First-principles data

## CaLaSe2 (space group I41/amd), (001) surface, 17.8 Å film
r2SCAN results
remark: doubtful: the k-mesh, or the interpolation on it, may be too coarse
N(E) within ~0.2 eV of E_F: 0.340 states/eV per atom